First-principles data

Formula & Case & Theory & Remark & Work function φ [eV] \\
\hline
Mo3 Se4 Te4 Ti1 & two-dimensional structure, on the lattice of Hf3TiSe4Te4 & PBE+SOC & doubtful & 5.0 \\